LDA on r2SCAN geometries predicts that the intrinsic stacking fault on (111) in InSb (F-43m) (under 3% tensile strain along the plane's normal, counting the work against that constant stress) has a fault-induced potential step ΔV (electron potential energy), crossing towards the cation face of -0.010 eV. r2SCAN meta-GGA gives the C-decorated Σ9 (221)[11̄0] symmetric tilt grain boundary in fcc Rh (1.15 solutes per nm² of boundary) (remark: this method missed its lab check) a solute segregation energy from its most stable site in bulk Rh to the most favourable segregation site (negative for exothermic segregation) of -0.65 eV. RPBE on rescaled r2SCAN geometries predicts that a free-standing 0.55 nm thick (100) film of IrSi (iridium monosilicide) (Pnma) (6 atomic planes, Si termination top and bottom, bulk-truncated d12(Si–Ir) = 1.00 Å, 300 K, I ∥ [010]) (remark: not checked against measurements) has a ballistic electrical conductance per unit width with a rigid -0.2 eV shift of the Fermi level of 5.62 G₀/nm, a ballistic electrical conductance per unit width with a rigid -0.1 eV shift of the Fermi level of 5.00 G₀/nm, a ballistic electrical conductance per unit width with a rigid +0.1 eV shift of the Fermi level of 2.03 G₀/nm and a ballistic electrical conductance per unit width with a rigid +0.2 eV shift of the Fermi level of 3.27 G₀/nm. rev-vdW-DF2 predicts that the reaction Ru(chd)(CO)3* + O* → Ru(cyclo[CH2CHCHCHCHCH])(CO)3* + OH* on Ru(10-15) (chd: 1,3-cyclohexadiene) (remark: this method puts whole depositions too far uphill) has a reaction energy relative to isolated adsorbed species, without coadsorbate interactions of -0.78 eV. r2SCAN meta-GGA gives the Σ29 (423)[11-2] symmetric tilt grain boundary in diamond-cubic C (remark: not checked against measurements; may not be converged) a work of separation (W_sep) of 7.92 J/m2. scalar-relativistic PBE0 predicts that an isolated Mn⁰–Sn⁰ atom pair (lowest electronic state found, relative to the separated-atom limit) (remark: not checked against measurements) has an interatomic potential at 0.3 Å of 7987.7 eV, an interatomic potential at 0.35 Å of 5384.2 eV, an interatomic potential at 0.4 Å of 3765.2 eV, an interatomic potential at 0.45 Å of 2722.5 eV, an interatomic potential at 0.5 Å of 1998.5 eV and an interatomic potential at 0.6 Å of 1070.2 eV. LAK on r2SCAN geometries predicts that an O atom (bonded to 2 In, 1 Ga and 1 Zn; 2.85 Å from the defect) at an O vacancy holding one H (charge +1; as H on metal; the missing O was bonded to 3 In and 1 Ga; nearest metals Ga at 1.8 Å, In at 2.2 Å, In at 2.3 Å, In at 2.3 Å and In at 3.4 Å) in amorphous multicomponent oxide with In, Ga and Zn cations in a mole ratio of 5:1:3 (remark: such values missed their lab check; a learned potential made the glass) has a ¹⁷O quadrupole coupling constant (C_Q) of 2.44 MHz. r2SCAN-D4//rev-vdW-DF2 gives the sublimation 1/2 Cu2(C15H28N3)2(s) → CuC15H28N3(g) (C15H28N3 has SMILES CN(C)C(=NC1CCCCC1)[N-]C1CCCCC1) (molecular solid, P1̄, 2 f.u. per primitive cell) (remark: the same calculation in rev-vdW-DF2 missed its lab check on differences between like compounds) a static sublimation energy without vibrational contributions of 328.8 kJ mol⁻¹ and a latent heat of sublimation at 298 K, estimated by subtracting 2RT from the static energy of 323.8 kJ mol⁻¹. rev-vdW-DF2 predicts that the reaction MoO2Cl* → MoOCl* + O* on Mo(110) precovered with 8.0 O per nm² (1.12 nm² cell) (remark: this method missed its lab check on clean surfaces' barriers; the layer rearranges into a higher form than its reference, and a lower one may exist; the barrier may be too high, as the path starts above the reactants' lowest state; the saddle has no imaginary mode on a rigid slab) has a transition-state energy relative to the adsorbed reactant of 0.61 eV. RPBE//rev-vdW-DF2 predicts that HF* on NiSi(010) (Ni/Si termination, cell with b < a < c) (remark: the same calculation in rev-vdW-DF2 missed its lab check) has a chemisorption or physisorption energy (negative if bound) of 0.00 eV. DFT (PBEsol) gives calcium and silicon co-doped AlN, hexagonal BN-like polymorph with planarity enforced, 25% and 25% of cation sites respectively (zero stress, one Al₂₄Ca₁₂Si₁₂N₄₈ special quasirandom structure (SQS)) (remark: not checked against measurements) a cell length a of 3.428 Å and a lattice parameter c of 4.378 Å. ωB97M-V//ωB97X-D3(BJ) predicts that gaseous MnOF2 (name: difluorooxomanganese) has a spin multiplicity of the ground state of 4. ωB97M(2) with measured sublimation enthalpies and rev-vdW-DF2's formation energy of the solid gives the reaction 6 Al(CH3CH(CH2)CH3)3(g) + Ti(N(CH3)2)2Cl2(g) → TiAl2(s) + 2 Al(CH3CH(CH2)CH3)2(N(CH3)2)(g) + 2 Al(CH3CH(CH2)CH3)2Cl(g) + 5 CH3CH(CH3)CH3(g) + 5 CH3C(CH2)CH3(g) (remark: the same calculation in ωB97M-V missed its lab check) a heat of reaction at 298 K (ΔH) of -0.93 eV. r2SCAN+rVV10 gives polar orthorhombic HfO₂ (space group Pca2_1) with 3.12% of the cations replaced by Al and 3.12% by Nb (zero stress, one Hf₃₀AlNbO₆₄ special quasirandom structure (SQS)) an orientationally averaged static dielectric constant, clamped cell of 21.8, an εaa(0) at fixed strain, a being the long axis of 19.1, a b-axis static k value at fixed strain of 23.6 and a low-frequency dielectric constant along [001], the polar axis, at constant strain of 22.6. r2SCAN on r2SCAN+rVV10 geometries gives an unsupported (101) nanosheet comprising 8 cationic layers of orthorhombic Pca21-Hf₀.₅Zr₀.₅O₂ (polar c axis, alternating Hf/Zr planes, 3 × (O → NH) per 37 Å² surface cell on each side) (remark: not checked against measurements; includes the effect of the field from its faces' net charge; it may have no barrier to the lower form; only metastable) an excess energy normalised to surface area, averaged over both sides, taking the crystal and free NH₃ and H₂O at 0 K as zero of 3.490 J/m2, an energy with respect to the bulk monoclinic (P21/c) phase and isolated NH₃ and H₂O molecules at 0 K of 1056.8 meV per cation and a ΔE_rxn of the bare slab with NH₃, evolving H₂O, per O exchanged for NH (negative if exothermic) of 1.179 eV. HSE06 on r2SCAN geometries predicts that a Ga atom (neighbours O at 1.91, 1.93, 2.05, 2.07 and 2.13 Å; H at 1.62 Å; nearest metal In at 2.97 Å; 1.62 Å from the defect) at an O vacancy holding one H (charge -1; as H on metal; the missing O was bonded to 3 In and 1 Ga; nearest metals In at 1.6 Å, In at 1.8 Å, In at 2.2 Å, Zn at 3.5 Å and Ga at 3.6 Å) in InGaZnO₄ in the amorphous phase (remark: such values missed their lab check; a learned potential made the glass; metals trap two of the electrons, and in HSE06 such forms are almost never as stable as charge +1; the sign means little, as η is near 1) has a ⁷¹Ga QCC (C_Q) of 19.5 MHz and a ηQ of 0.94.